Q: What does RPBE on rescaled PBEsol geometries give for the open step edge parallel to [112̄] between (111) terraces of CoSi₂ (CaF2 type, unreconstructed, intact Si-Co-Si terrace layer, step height 1 layer, vicinal plane (597), terrace width 13.2 Å, 3rd lowest-energy edge (PBEsol, midpoint μ), min. CN = 4 at Co, ΔN_Si = −1 per period vs. bulk + terraces) (remark: such dipoles came out smaller than the few measured ones)?
A: The electric dipole moment of one repeat length of step (positive for work function change ΔΦ < 0) is 0.792 D.